DFT results

We ran hybrid DFT (HSE06) on ordered Au4Si0.5Ge0.5O4 [P-4, tetragonal] (remark: doubtful: it includes the strain energy of another functional's geometry) and found that its mixing energy relative to Au4SiO4 and Au4GeO4 in the P42/n structure is -0.499 meV/atom.